Si, substitutional Mn impurity, charge -2, spin 5/2, about Td symmetry, nucleus: Si with 4 Si at 2.33 to 2.36 Å, 3.87 Å from the atom with the most spin, mean of 12 alike; PBEsol on HSE06 geometries (remark: rough, as it's sensitive to the k-mesh; the isotropic part lacks core polarization); ²⁹Si a_iso -4.03 MHz; axial spin-dipolar term b of the ²⁹Si A-tensor (A∥ = a_iso + 2b) -0.30 MHz
orthorhombic Si2N2O (space group Cmc2_1), silicon–nitrogen divacancy, charge 0, spin 1/2, about C1 symmetry, nucleus: Si with 1 O at 1.63 Å and 3 N at 1.72 to 1.73 Å, 3.71 Å from the atom with the most spin; DD-PBE0 on HSE06 geometries (remark: the isotropic part lacks core polarization); ²⁹Si a_iso 1.42 MHz; axial spin-dipolar term b of the ²⁹Si A-tensor (A∥ = a_iso + 2b) -0.26 MHz
beta-Si3N4 (space group P63/m), interstitial Fe, charge -2, spin 1, about Cs symmetry, nucleus: Si with 4 N at 1.71 to 1.74 Å, 3.69 Å from the atom with the most spin, mean of 2 alike; HSE (remark: the isotropic part lacks core polarization); ²⁹Si a_iso 9.59 MHz; axial spin-dipolar term b of the ²⁹Si A-tensor (A∥ = a_iso + 2b) -0.39 MHz
4H-SiC (space group P6_3mc), vacancy on the Si sublattice complexed with a Mg-for-Si substitution, 4H polytype, charge +1, spin 3/2, on the quasi-cubic site of Si and the quasi-cubic site of Si, about C1 symmetry, nucleus: Si with 4 C at 1.84 to 1.89 Å, 1.84 Å from the atom with the most spin; DD-PBE0 on HSE06 geometries (remark: a state with opposed spins is lower; the ground state is unsure; the isotropic part lacks core polarization); ²⁹Si a_iso 11.0 MHz; axial spin-dipolar term b of the ²⁹Si A-tensor (A∥ = a_iso + 2b) 0.24 MHz
alpha-quartz SiO2, H interstitial defect complexed with an Al-for-Si substitution, charge +1, spin 1/2, about C1 symmetry, nucleus: Si with 4 O at 1.59 to 1.67 Å, 1.67 Å from the atom with the most spin; PBEsol on HSE06 geometries (remark: HSE06, which gave the structure, may spread the hole too far; the isotropic part lacks core polarization); ²⁹Si a_iso 17.4 MHz; axial spin-dipolar term b of the ²⁹Si A-tensor (A∥ = a_iso + 2b) -0.29 MHz